MgHgZnSe3 in P3m1, In substituting for Hg, 1 in 4 / r2SCAN+D3(BJ)-ATM / substitution energy -0.07 eV
La2Cu3ZnAl4 in P-4m2 / DFT-r2SCAN / unit cell dimension a 4.295 angstrom / length of lattice vector c 10.29 angstrom